boron subphosphide [R-3m] (at 600 kelvin) was studied in r2SCAN meta-GGA, where its lattice thermal conductivity equals 69 W m-1 K-1, its lattice thermal conductivity κ_pure of isotopically pure material equals 73 W m-1 K-1, its lattice thermal conductivity at a crystallite size of 100 nm equals 31 W m-1 K-1, its lattice thermal diffusivity equals 18 mm²/s, its volumetric heat capacity at constant volume equals 3.75 MJ/(m³ K) and its specific-heat-weighted anharmonic phonon linewidth in percent of frequency equals 0.42.

MgHgO2 [R-3m] (at 600 K) was studied in r2SCAN meta-GGA, where its lattice thermal conductivity κ_L in the a direction equals 8.1 W m-1 K-1, its LTC along the b-axis equals 8.1 W m-1 K-1 and its lattice thermal conductivity along the c axis equals 13 W m-1 K-1.

Within r2SCAN meta-GGA, Ca3Si2P4 [P21/c] (at 300 kelvin) is found to have a lattice thermal conductivity of 6.2 W m-1 K-1, a lattice thermal conductivity κ_pure of isotopically pure material of 6.3 W m-1 K-1, a lattice thermal conductivity at a crystallite size of 100 nm of 3.8 W m-1 K-1, a lattice thermal diffusivity of 3.8 mm²/s, a volumetric heat capacity at constant volume of 1.66 MJ/(m³ K) and a specific-heat-weighted anharmonic phonon linewidth in percent of frequency of 0.81.

Within r2SCAN meta-GGA, olivine-type TbNaGeO4 (at 300 kelvin) is found to have a lattice thermal conductivity κ_L in the a direction of 3.4 W m-1 K-1, a LTC along the b-axis of 5.3 W m-1 K-1 and a lattice thermal conductivity along the c axis of 3.9 W m-1 K-1.

FeB-type titanium monosilicide (at 600 kelvin) was studied in r2SCAN meta-GGA (remark: metallic, and in good metals electrons carry most of the heat; by r2SCAN, their part is 35 W/(m K) at 300 K; the lattice part leaves out scattering by electrons, so may be too high), where its lattice thermal conductivity κ_L in the a direction equals 13 W m-1 K-1, its LTC along the b-axis equals 15 W m-1 K-1 and its lattice thermal conductivity along the c axis equals 13 W m-1 K-1.

W7MoSe16 [P-6m2] (at 600 K) was studied in r2SCAN+rVV10, where its lattice thermal conductivity equals 16 W m-1 K-1, its lattice thermal conductivity κ_pure of isotopically pure material equals 16 W m-1 K-1, its lattice thermal conductivity at a crystallite size of 100 nm equals 8.5 W m-1 K-1, its lattice thermal diffusivity equals 8.1 mm²/s, its volumetric heat capacity at constant volume equals 1.96 MJ/(m³ K) and its specific-heat-weighted anharmonic phonon linewidth in percent of frequency equals 0.50.

MnVO5P [P-1] (at 300 kelvin) was studied in r2SCAN+U, where its lattice thermal conductivity equals 7.2 W m-1 K-1, its lattice thermal conductivity κ_pure of isotopically pure material equals 7.2 W m-1 K-1, its lattice thermal conductivity at a crystallite size of 100 nm equals 4.8 W m-1 K-1, its lattice thermal diffusivity equals 2.9 mm²/s, its volumetric heat capacity at constant volume equals 2.46 MJ/(m³ K) and its specific-heat-weighted anharmonic phonon linewidth in percent of frequency equals 1.4.

Rh3Fe2CuS8 [R3m] (at 600 kelvin) was studied in r2SCAN meta-GGA, where its lattice thermal conductivity equals 4.5 W m-1 K-1, its lattice thermal conductivity κ_pure of isotopically pure material equals 4.5 W m-1 K-1, its lattice thermal conductivity at a crystallite size of 100 nm equals 2.7 W m-1 K-1, its lattice thermal diffusivity equals 1.9 mm²/s, its volumetric heat capacity at constant volume equals 2.35 MJ/(m³ K) and its specific-heat-weighted anharmonic phonon linewidth in percent of frequency equals 2.2.